Computed values

Compound & Symmetry & System & Theory & Remark & Result \\
\hline
Y3ZrN4 & Cmmm & - & WC & - & density of states within about 0.2 eV of the Fermi energy 0.145 states/eV per atom \\
MgSi2 & R-3m & - & LDA & - & density of states within about 0.2 eV of the Fermi energy 0.270 states/eV per atom; mean Fermi speed 7.995 10⁵ m/s \\
CuCdAs & P6_3mc & lattice parameters set to CuZnAs values & r²SCAN & - & density of states within about 0.2 eV of the Fermi energy 0.055 states/eV per atom \\
rocksalt TaC & Fm-3m & - & r²SCAN & - & density of states within about 0.2 eV of the Fermi energy 0.299 states/eV per atom; mean Fermi speed 9.989 10⁵ m/s \\
CuNiO2 & C2/m & (001)-plane biaxial strain: +1% & LDA & - & density of states within about 0.2 eV of the Fermi energy 0.361 states/eV per atom; mean Fermi speed 2.337 10⁵ m/s; spin polarisation near the Fermi level 50.86 %; maximum atom-resolved spin moment 1.014 μB \\
TiSnS3Se & Pm & at 8 GPa & OFR2 & - & density of states within about 0.2 eV of the Fermi energy 0.217 states/eV per atom \\
AgAsSe & P-3m1 & lattice parameters set to CuAsSe values & LDA & - & density of states within about 0.2 eV of the Fermi energy 0.350 states/eV per atom \\
MoN & P6_3/mmc & - & LAK & - & density of states within about 0.2 eV of the Fermi energy 0.345 states/eV per atom \\
Hf2GaO & R3m & lattice parameters set to Ti2GaO values & HISS & - & density of states within about 0.2 eV of the Fermi energy 0.406 states/eV per atom; mean Fermi speed 4.158 10⁵ m/s \\
SrPbFeNbO6 & F-43m & - & vdW-DF & not the ground state & density of states within about 0.2 eV of the Fermi energy 0.131 states/eV per atom; spin polarisation near the Fermi level 18.07 %; maximum atom-resolved spin moment 3.999 μB \\
In3GaAlSb5 & R3m & - & r²SCAN & - & density of states within about 0.2 eV of the Fermi energy 0.024 states/eV per atom \\
SiB & R3m & lattice parameters set to AlB values & HSE & - & density of states within about 0.2 eV of the Fermi energy 0.234 states/eV per atom; mean Fermi speed 13.51 10⁵ m/s \\
4H-Ag & P6_3/mmc & (0001)-plane biaxial strain: -2% & TPSS & - & density of states within about 0.2 eV of the Fermi energy 0.274 states/eV per atom; mean Fermi speed 13.75 10⁵ m/s \\
Rb3AgTe & P63/m & on the lattice of Cs3AgTe & r²SCAN & doubtful & density of states within about 0.2 eV of the Fermi energy 0.446 states/eV per atom \\
PdGaSn & F-43m & lattice parameters set to PdAlSn values & HSE & - & density of states within about 0.2 eV of the Fermi energy 0.268 states/eV per atom; mean Fermi speed 12.44 10⁵ m/s \\
Ag2CuAsTe4 & I-4 & - & GGA-PBEsol & - & density of states within about 0.2 eV of the Fermi energy 0.337 states/eV per atom \\
Zr2TiVN4 & P3m1 & - & vdW-DF3-opt2 & - & density of states within about 0.2 eV of the Fermi energy 0.541 states/eV per atom \\
ZrPtSn & P-62m & - & r²SCAN & doubtful: the average over energy may be far from the value at the Fermi level itself, and can even change the other way & density of states within about 0.2 eV of the Fermi energy 0.532 states/eV per atom \\
ZrRhPdAu & Pmmm & +1.6% [010] uniaxial strain & r2SCAN+SOC & - & density of states within about 0.2 eV of the Fermi energy 0.197 states/eV per atom; mean Fermi speed 3.642 10⁵ m/s; total energy per atom referenced to zero strain 2.483 meV atom⁻¹; σ_uniaxial (tensile > 0) 2.942 GPa \\
HfTiMoZn & F-43m & - & r2SCAN+rVV10 & - & density of states within about 0.2 eV of the Fermi energy 0.877 states/eV per atom; mean Fermi speed 3.361 10⁵ m/s \\
W2PtNi & Pmm2 & - & HISS & - & density of states within about 0.2 eV of the Fermi energy 0.390 states/eV per atom; mean Fermi speed 6.015 10⁵ m/s \\
Na2TiCrS4 & P2/m & - & WC & doubtful & density of states within about 0.2 eV of the Fermi energy 0.420 states/eV per atom \\
MgLa3Y2 & P4/mmm & +0.75% uniaxial strain along [110] & OFR2 & - & density of states within about 0.2 eV of the Fermi energy 1.466 states/eV per atom; total energy per atom referenced to zero strain 0.126 meV atom⁻¹; σ_uniaxial (tensile > 0) 0.158 GPa \\
Y2NS & P6_3/mmc & - & GGA-PBEsol & - & density of states within about 0.2 eV of the Fermi energy 0.348 states/eV per atom; shear modulus (VRH average) 86.56 GPa; E_Hill 212.3 GPa; elastic stiffness coefficient c11 228.4 GPa; elastic stiffness coefficient c12 72.78 GPa; elastic stiffness coefficient c13 77.29 GPa \\
SnGe3 & R3m & -0.5% biaxial strain in the (0001) plane & vdW-DF3-opt2 & - & density of states within about 0.2 eV of the Fermi energy 0.074 states/eV per atom \\
ordered HfSi0.5Ge0.5 & Amm2 & - & HSE & - & density of states within about 0.2 eV of the Fermi energy 0.224 states/eV per atom \\
B19 WIr & Pmma & -0.75% biaxial strain in the (010) plane & vdW-DF2 & - & density of states within about 0.2 eV of the Fermi energy 0.699 states/eV per atom; mean Fermi speed 5.338 10⁵ m/s; total energy per atom referenced to zero strain 3.495 meV atom⁻¹; avg. in-plane stress (+ = tension) -4.610 GPa \\
SrPt2SiAl & I-4m2 & - & HSE & - & density of states within about 0.2 eV of the Fermi energy 0.414 states/eV per atom \\
NbNi4 & I4/m & - & optB86b-vdW & - & density of states within about 0.2 eV of the Fermi energy 1.154 states/eV per atom \\
Ag5SnSb & P4/mmm & - & GGA-PBEsol & - & density of states within about 0.2 eV of the Fermi energy 0.284 states/eV per atom \\
TaZrCGe & P-6m2 & - & HSE & - & density of states within about 0.2 eV of the Fermi energy 0.441 states/eV per atom \\
BaTeSe2 & P4mm & (001)-plane biaxial strain: -2% & HSE & doubtful: the k-mesh, or the interpolation on it, may be too coarse & density of states within about 0.2 eV of the Fermi energy 0.137 states/eV per atom \\